trigonal SbSe in P-3m1, no. 164 by r2SCAN+rVV10 => formation energy -0.22 eV per atom
monoclinic Sr3Co2NbO9 in C2, no. 5 by r2SCAN+U => bulk modulus B 141 GPa
Ca3Cu2Ag4 in C2/m by r2SCAN => ε_2^inter(3 eV) 4.8, ε_2^inter(5 eV) 2.9
rhombohedral Au5Zn5Al2 in R-3m, no. 166 by r2SCAN => hyperbolic window width 0.00 eV, mean interband ε″ (800–2500 nm) 47
ErCmS3 in Cmcm by r2SCAN shifted to the HSE06 gap (remark: 4f levels left out) => theoretical excess of the optical onset over the energy gap 1.00 eV, lowest photon energy with direct absorption coefficient α_dir ≥ 10 μm⁻¹ 3.15 eV, direct absorption coefficient at 589 nm 0.032 per μm, limiting efficiency of a 0.5-micrometre-thick solar cell based on the direct absorption spectrum 7.4 %
monoclinic NaBi2IrO6 in P21/c, no. 14 by HSE06 => theoretical bandgap 1.42 eV
ScTi4N6 in Cmcm by r2SCAN => principal EFG component V_zz at the Sc site 4.87 ×10²¹ V/m², asymmetry parameter η of the Sc EFG tensor 0.57, magnitude of C_Q(Sc) 25.9 MHz, highest Sc NQR frequency 5.36 MHz
orthorhombic Sr6Ag5Sn in Cmmm, no. 65, 119Sn Mössbauer spectrum by r2SCAN => isomer shift at Sn nuclei (CaSnO3 or SnO2 standard) 1.99 mm/s, quadrupole splitting ΔE_Q of Sn 0.56 mm/s, principal EFG component V_zz at the Sn site -6.38 ×10²¹ V/m², asymmetry parameter η of the Sn EFG tensor 0.59
monoclinic In2O3 in C2/m, no. 12 by r2SCAN => electron effective mass m_n* (density of states) 0.19 m₀, CB effective density of states at room temperature 2.1e+18 per cm³, energy distance from the lowest conduction band to the next 3.64 eV, hole effective mass 4.9 m₀, valence-band density-of-states effective mass 9.1 m₀, VB effective density of states at room temperature 6.9e+20 per cm³
CuNiCo4S8 in F-43m by r2SCAN => fractional change in magnetic moment per fractional change in volume 10.6, bulk modulus of elasticity 109 GPa
tetragonal YbCu4Al8 in I4/mmm, no. 139 by r2SCAN => volume per atom 14.9 Å³ per atom
FeCo4 in I4/m by r2SCAN => mean Bader charge on iron atoms 0.26 e, mean Bader charge on cobalt atoms -0.07 e